Simulation summary

Compound  Symmetry  System  Functional  Remark  Result
FeZnSn2O6  No. 146  Ga_Fe defect, substituted fraction x = 1/4  DFT (PBEsol)  -  density of states N(E) averaged over approximately E_F ± 0.4 eV 0.293 states/eV per atom; spin polarization P close to the Fermi level -87.94 %; net spin magnetisation per cell 11.89 Bohr magnetons; largest local magnetic moment (spin contribution) 3.443 Bohr magnetons
Y2AgGa9  No. 123  -  r2SCAN+rVV10+SOC  -  density of states N(E) averaged over approximately E_F ± 0.4 eV 0.280 states/eV per atom
Pt5Au  P4/mmm  Al substituting for Pt (site 3 of 3), 1 in 20  DFT (PBEsol)  -  density of states N(E) averaged over approximately E_F ± 0.4 eV 1.145 states/eV per atom
HfFe4Ge2  No. 136  -  DFT-LDA  -  density of states N(E) averaged over approximately E_F ± 0.4 eV 0.979 states/eV per atom; spin polarization P close to the Fermi level -10.00 %; largest local magnetic moment (spin contribution) 1.831 Bohr magnetons
Ag5Cu4  No. 157  Cu_Ag[0] defect (next to 6 Ag and 6 Cu), 27-atom host supercell  HISS  doubtful  density of states N(E) averaged over approximately E_F ± 0.4 eV 0.248 states/eV per atom
Yb2FeS4  I41/amd  Ag substituting for Fe, 1 in 4  r2SCAN meta-GGA  4f moments left out  density of states N(E) averaged over approximately E_F ± 0.4 eV 0.199 states/eV per atom; spin polarization P close to the Fermi level -98.11 %; net spin magnetisation per cell 13 Bohr magnetons; largest local magnetic moment (spin contribution) 3.518 Bohr magnetons
Ba2Au3Si  Pmm2  neutral Si-on-Au antisite (next to 3 Au), 24-atom cell  r2SCAN meta-GGA  -  density of states N(E) averaged over approximately E_F ± 0.4 eV 0.513 states/eV per atom
Hf2PdZnGe2  No. 26  -  SOGGA  -  density of states N(E) averaged over approximately E_F ± 0.4 eV 0.503 states/eV per atom
TaNb14Rh  No. 123  -  HSE12s  -  density of states N(E) averaged over approximately E_F ± 0.4 eV 1.003 states/eV per atom
Y2Ir3Zn  R-3m  neutral Ir vacancy, 24-atom cell  DFT-LDA  -  density of states N(E) averaged over approximately E_F ± 0.4 eV 0.681 states/eV per atom
IrCo3Si2  No. 26  v_Si[0] defect (10-fold site), 24-atom host supercell  r2SCAN+rVV10  -  density of states N(E) averaged over approximately E_F ± 0.4 eV 0.623 states/eV per atom; spin polarization P close to the Fermi level -41.34 %; net spin magnetisation per cell 14.52 Bohr magnetons; largest local magnetic moment (spin contribution) 1.631 Bohr magnetons
Mg3Y3PdCuAl  No. 143  O_i[0] defect, 27-atom host supercell  PBEsol+U  -  density of states N(E) averaged over approximately E_F ± 0.4 eV 0.683 states/eV per atom